DFT results

transition-state theory on rev-vdW-DF2//r2SCAN+rVV10 predicts that the reaction SiH4(g) → SiH3* + H* (dissociative adsorption) at the two atoms of one dimer (bare Si and bare Si) on clean Si(001)-(2×1) surface (slab model with a 2.36 nm² lateral cell) (remark: r2SCAN+rVV10 missed its lab check on barriers) has a log10 of the surface reaction rate constant in s⁻¹, starting from the adsorbed state, at 800 °C of 10.6.
rev-vdW-DF2//r2SCAN+rVV10 predicts that a neutral Be atom on Ga's site in clean GaN(10-10) (1.32 nm² cell) (remark: r2SCAN+rVV10 missed its lab check; a carrier lies partly on the slab's underside; may include the trapping of the dopant's carrier) has a ΔE$_{seg}$ from layer 6 to the surface layer, negative when the atom prefers the surface layer of -1.20 eV, an E$_{seg}$ (layer 6 → layer 2), negative if favorable of -0.19 eV, a ΔE$_{seg}$(L6→L3), negative for favourable segregation of -0.29 eV and a ΔE(6→4), negative when favorable of -0.03 eV.
rev-vdW-DF2 on r2SCAN+rVV10 geometries predicts that one H2 molecule in HfSiO$_4$ in the amorphous state (bottleneck geometry for a single cell: centre to nearest atom of the empty glass 2.23 Å, ring composition 2 Hf, 4 Si and 6 O, shortest guest–glass separation H···O 2.12 Å) (remark: not checked against measurements; a learned potential made the glass) has a permeation barrier (highest point on the lowest-barrier path through the glass, relative to the free gas) of 0.42 eV and an E$_a$ for diffusion (highest transition state on the easiest route through the glass vs. the most stable site) of 0.59 eV.
B3LYP-D4/C-PCM with no outer waters gives [In(C$_3$H$_2$O$_4$)(H$_2$O)$_4$]⁺ in aqueous solution (octahedral, singlet, ligand bound by 2 carboxyl O; ligand, in any protonation state: malonate) an O-H bond distance (most positive H) of 0.973 Å, a zero-point vibrational energy (ZPVE) of 405.2 kJ/mol and a coordination number of In of 6.